Calculations on monoclinic Ta<sub>4</sub>CuAgAl<sub>6</sub> (#12) with MACE-MPA-0 (machine-learned potential) yield a lowest optical phonon frequency at Γ (imaginary shown as negative) of 69.45 1/cm. Calculations on trigonal HfZr<sub>2</sub>S<sub>6</sub> (#162) with PET-OMat-S+D3(BJ) (machine-learned potential) yield an atomic volume of 21.7 A^3/atom.